Task: estimate the r2SCAN result for LiTi₂N₃ in No. 71.
Answer: bulk elastic modulus 218 GPa

Task: estimate the r2SCAN result for ScSbSe in No. 129.
Answer: mean atomic volume 24.4 Å3/atom